LAK on r2SCAN geometries gives a Ga atom (bonded to 5 O; 3.73 Å from the defect) at an O vacancy holding two H (charge 0; as two H on metals; the missing O was bonded to 2 In and 2 Zn; nearest metals In at 1.9 Å, In at 2.2 Å, Zn at 2.3 Å, Zn at 2.3 Å and Ga at 3.4 Å) in InGaZnO4 in a low-density amorphous state at 5.24 g/cm³ (remark: such values missed their lab check; a learned potential made the glass) a NQCC C_Q for Ga-71 of -15.1 MHz.